Within HSE06, a Pt atom occupying a Ni lattice site (PtNi) in CaNi4Ga8 (space group No. 12) (1/8 substitution) is found to have a ΔE_sub of -0.8 eV.
Sn substituting for Sb in zinc-blende GaSb (space group F-43m) (1 in 16) was studied in PET-OMat-S (machine-learned potential), where its ΔE_sub equals 0.4 eV.
Within SCAN+rVV10, Sc substituting for Cu in CuPN2 (space group I-42d) (1 in 8) (remark: doubtful: it includes the strain energy of another functional's geometry) is found to have a ΔE_sub of 0.3 eV.
A P atom occupying an O lattice site (PO) (3-fold site) in RbH3O2 (space group No. 9) (1/12 substitution) was studied in SevenNet-0 (machine-learned potential), where its ΔE_sub equals 4.4 eV.
A Cu atom occupying an Au lattice site (CuAu) (next to 10 Au and 2 Sc) in ScAu5 (space group No. 189) (1/30 substitution) was studied in PBEsol, where its ΔE_sub equals 0.2 eV.
Within PBEsol, Sb substituting for Mn in Heusler Co2MnGa (space group Fm-3m) (1 in 8) is found to have a ΔE_sub of 0.9 eV.
Na substituting for Fe in epsilon-FeSi (space group P213) (1 in 16) was studied in MS0 (remark: doubtful: it includes the strain energy of another functional's geometry), where its ΔE_sub equals 5.8 eV.
Within PET-OMat-S+D3(BJ) (machine-learned potential), a Lu atom occupying an In lattice site (LuIn) in beta-indium monoselenide (space group No. 194) (1/16 substitution) is found to have a ΔE_sub of -1.4 eV.
Within PBEsol, a Pd atom occupying a Pt lattice site (PdPt) in NaPt3O4 (space group No. 223) (1/12 substitution) is found to have a ΔE_sub of -0.1 eV.
A Hf atom occupying a Zr lattice site (HfZr) in Zr6C2N (space group No. 162) (1/18 substitution) was studied in PBEsol, where its ΔE_sub equals 0.0 eV.
Within optPBE-vdW, a Cl atom occupying a S lattice site (ClS) (site 2 of 4) in a sheet of ordered Hf0.8Zr0.2S1.6Te0.4 (1/24 substitution) is found to have a ΔE_sub of -0.2 eV.
Within BLYP, a Li atom occupying a Ca lattice site (LiCa) (6-fold site) in Ca5Ir3O12 (space group No. 189) (1/10 substitution) (remark: doubtful: it includes the strain energy of another functional's geometry) is found to have a ΔE_sub of 3.8 eV.
Te substituting for P in Cu3PSe4 (space group Pmn21) (1 in 4) was studied in PBEsol, where its ΔE_sub equals 1.1 eV.
A W atom occupying a Mo lattice site (WMo) in Hf2MoZn2 (space group No. 65) (1/7 substitution) was studied in HSE06, where its ΔE_sub equals 0.4 eV.
A W atom occupying a Zn lattice site (WZn) in β-zinc molybdate (1/4 substitution) was studied in HSE06 (remark: doubtful: it includes the strain energy of another functional's geometry), where its ΔE_sub equals 0.8 eV.
A Ge atom occupying an In lattice site (GeIn) (site 1 of 2) in ScIn4GaN6 (space group No. 143) (1/12 substitution) was studied in vdW-DF2 (remark: doubtful: it includes the strain energy of another functional's geometry), where its ΔE_sub equals 0.0 eV.
A Ga atom occupying an Al lattice site (GaAl) in Ca3Al2P4 (space group No. 15) (1/8 substitution) was studied in PBEsol, where its ΔE_sub equals 0.5 eV.
Within r2SCAN, a Pb atom occupying a Mg lattice site (PbMg) (13-fold site) in Mg6PtGa2 (space group No. 157) (1/36 substitution) (remark: doubtful) is found to have a ΔE_sub of 0.5 eV.
Cr substituting for V in Li3VOF5 (space group P1) (1 in 4) was studied in r2SCAN (remark: doubtful), where its ΔE_sub equals 2.1 eV.
A Cd atom occupying a Ti lattice site (CdTi) in Ti3Cu3O (space group No. 227) (1/12 substitution) was studied in PBEsol, where its ΔE_sub equals 1.6 eV.
Pb substituting for Ag in chalcopyrite AgAlS2 (space group I-42d) (1 in 8) was studied in r2SCAN, where its ΔE_sub equals 1.9 eV.
A Tl atom occupying an Al lattice site (TlAl) (site 1 of 2) in ordered RhIn0.2Al0.8 (space group No. 123) (1/16 substitution) was studied in r2SCAN, where its ΔE_sub equals 3.6 eV.
A Ni atom occupying a Mg lattice site (NiMg) in rock-salt magnesium selenide (1/27 substitution) was studied in MACE-MPA-0 (machine-learned potential), where its ΔE_sub equals 3.0 eV.
Within MACE-MPA-0 (machine-learned potential), a Cl atom occupying an O lattice site (ClO) in cubic perovskite BaNbO3 (1/24 substitution) is found to have a ΔE_sub of 4.2 eV.
Within PET-MAD-S 1.6 (machine-learned potential), a F atom occupying a C lattice site (FC) in Nb2AlC MAX phase (space group No. 194) (1/8 substitution) is found to have a ΔE_sub of 0.3 eV.
A Si atom occupying a P lattice site (SiP) (site 2 of 4) in ordered In0.125Al0.875P0.5As0.5 (space group No. 6) (1/16 substitution) was studied in LDA (remark: doubtful: it includes the strain energy of another functional's geometry), where its ΔE_sub equals 2.5 eV.
Within r2SCAN, Co substituting for Ta in M-type LuTaO4 (space group C2/c) (1 in 4) is found to have a ΔE_sub of 9.5 eV.
P substituting for S in Ag4TeO4S (space group P213) (1 in 4) was studied in HSE06 (remark: doubtful: the cell isn't fully relaxed), where its ΔE_sub equals -1.4 eV.
A Pt atom occupying a Cu lattice site (PtCu) in stannite Cu2HgGeS4 (space group No. 121) (1/8 substitution) was studied in r2SCAN+rVV10, where its ΔE_sub equals 1.8 eV.
Sr substituting for La (site 2 of 3) in La2O3 (space group R-3) (1 in 12) was studied in WC (remark: doubtful: it includes the strain energy of another functional's geometry), where its ΔE_sub equals 3.4 eV.
Within MS-PBEl, an As atom occupying a Sn lattice site (AsSn) in AuAgSn4 (space group No. 12) (1/16 substitution) (remark: doubtful: it includes the strain energy of another functional's geometry) is found to have a ΔE_sub of 0.5 eV.
Within HSE06, a Pb atom occupying a Bi lattice site (PbBi) in YZrBi (space group No. 139) (1/10 substitution) (remark: doubtful: it includes the strain energy of another functional's geometry) is found to have a ΔE_sub of 0.6 eV.